First-principles data

crystal, space group, method, shear modulus [GPa], Young's modulus [GPa]
ordered In0.25Al0.75Sb, P-43m, DFT (r2SCAN), 30, 75
LaBi3Se6, P21/m, r²SCAN+rVV10, 22, 56
In3VO7, P21/c, r²SCAN+U, 50, 131
Hf14ZrTaO32, P1, DFT (r2SCAN), 101, 263
MgCuAg2, I4/mmm, DFT (r2SCAN), 30, 83
Mn31InN32, I4/mmm, DFT (r2SCAN), 125, 310
ZnV2O6, Pbcn, r²SCAN+U, 62, 166
Y3Si5, Fdd2, DFT (r2SCAN), 61, 148
SrRhSb, P21/c, r²SCAN+rVV10, 22, 59
LaCoAsH, P4/nmm, DFT (r2SCAN), 55, 135
Sc2Pd, Fd-3m, r²SCAN+rVV10, 34, 92
Mg2Fe2Ge2N, C2/m, DFT (r2SCAN), 44, 115
Sc2HfN3, P-3m1, DFT (PBEsol), 180, 430
AlWO4, C2/m, DFT (r2SCAN), 154, 387
LaFe(BO3)2, R-3, r²SCAN+U, 52, 141
Zn5In2S8, C2, DFT (r2SCAN), 28, 72